Calculated properties

Within HSE06 on r²SCAN+rVV10 geometries, 3L MoSe2/WSe2/WSe2 (bottom → top, AbA CaC AcA) (stacking written from the bottom layer up, anion sites capitalized, lattice mismatch fully accommodated by strain) (remark: not checked against measurements) is found to have a layer 2 character of the conduction-band minimum (bottom layer = 1) of 0.00 % and a layer 3 character of the conduction-band minimum (bottom layer = 1) of 0.00 %.

the AbA/CaC/AcA polytype of 3-layer MoS2 (stacking notation starts at the bottom, capitals mark anions) was studied in rev-vdW-DF2 with spin-orbit coupling (remark: not checked against measurements), where its layer 2 character of the conduction-band minimum (bottom layer = 1) equals 55 % and its layer 3 character of the conduction-band minimum (bottom layer = 1) equals 27 %.

Within HSE06 on r²SCAN+rVV10 geometries, a stack of α-In2Se3 (fourfold side down), α-In2Se3 (fourfold side up) and α-In2Se3 (fourfold side down) (bottom to top) in AbBcA CaBbC AbBcA stacking (sites lettered from the bottom, anions in capitals) (remark: not checked against measurements) is found to have a layer 2 character of the conduction-band minimum (bottom layer = 1) of 46 % and a layer 3 character of the conduction-band minimum (bottom layer = 1) of 42 %.

a stack of MoS2, MoS2 and WS2 (bottom to top) in AbA BcB CaC stacking (stacking written from the bottom layer up, anion sites capitalized, lattice mismatch fully accommodated by strain) was studied in rev-vdW-DF2 with spin-orbit coupling (remark: not checked against measurements), where its layer 2 character of the conduction-band minimum (bottom layer = 1) equals 43 % and its layer 3 character of the conduction-band minimum (bottom layer = 1) equals 7 %.

Within rev-vdW-DF2 with spin-orbit coupling, a 3-layer stack of WSe2 in AbA BcB CaC stacking (sites lettered from the bottom, anions in capitals) (remark: not checked against measurements) is found to have a layer 2 character of the conduction-band minimum (bottom layer = 1) of 45 % and a layer 3 character of the conduction-band minimum (bottom layer = 1) of 16 %.

Within HSE06 on r²SCAN+rVV10 geometries, a 3-layer stack of GaS in AbbA BccB CbbC stacking (stacking notation starts at the bottom, capitals mark anions) (remark: not checked against measurements) is found to have a layer 2 character of the conduction-band minimum (bottom layer = 1) of 54 % and a layer 3 character of the conduction-band minimum (bottom layer = 1) of 31 %.